Computed values

2H-tungsten disulfide, P_S defect, +2% (0001) epitaxial strain, dopant fraction 1/16; r2SCAN (remark: doubtful: it includes the strain energy of another functional's geometry); substitutional energy 1.78 eV
Al4P2AsSb [P-42m], Se substituting for P, 1 in 8; SCAN (remark: doubtful: it includes the strain energy of another functional's geometry); substitutional energy 0.50 eV
ZrSnSe4 [P2/m], Bi substituting for Sn, 1 in 4; vdW-DF-C09 (remark: doubtful: it includes the strain energy of another functional's geometry); substitutional energy 0.31 eV
Ge₃SiO₈ [C2, monoclinic], In_Ge defect (site 2 of 2), 1 in every 6 substituted; PW91 (remark: doubtful: it includes the strain energy of another functional's geometry); substitutional energy 3.13 eV
Ti6IrAu [Pm-3], Cd substituting for Au, 1 in 4; LDA (remark: doubtful: it includes the strain energy of another functional's geometry); substitutional energy 1.63 eV
Hg4Se3Te [P3m1], Ag substituting for Hg (site 1 of 4), 1 in 16; PET-OMat-S (machine-learned potential); substitutional energy 0.26 eV
BN [Cmc21], C substituting for N, under +1% of biaxial strain in the (11-20) plane, 1 in 16; PET-OMat-S (machine-learned potential); substitutional energy 4.09 eV
Si₄CGe₃ [P1, triclinic], B_C defect, 1 in every 4 substituted; LDA; substitutional energy -0.85 eV
GaAlAs₂ [P3m1, trigonal], Pb_Ga defect (site 2 of 3), 1 in every 9 substituted; optB88-vdW (remark: doubtful: it includes the strain energy of another functional's geometry); substitutional energy 1.60 eV
GaAl₂BP₄ [Pmm2, orthorhombic], Si_B defect, 1 in every 4 substituted; LDA (remark: doubtful); substitutional energy -0.55 eV
WMoC2 [Pmm2], B substituting for C (next to 2 Mo and 4 W), 1 in 16; r2SCAN (remark: doubtful: it includes the strain energy of another functional's geometry); substitutional energy 0.79 eV
InGa₂P₃ [I-4m2, tetragonal], Ge_Ga defect, 1 in every 10 substituted; PBE (remark: doubtful: it includes the strain energy of another functional's geometry); substitutional energy 1.57 eV